Q: What does ωB97M-V without VV10//ωB97X-D3(BJ) give for gaseous SnS (name: tin monosulfide) (remark: not checked against measurements)?
A: The orientationally averaged static electronic polarizability is 9.53 Å^3.